Simulation summary

crystal & symmetry & functional & N(E) within ~0.4 eV of E_F [states/eV per atom] \\
\hline
Pd6GeSi2 & P31m & LAK & 0.206 \\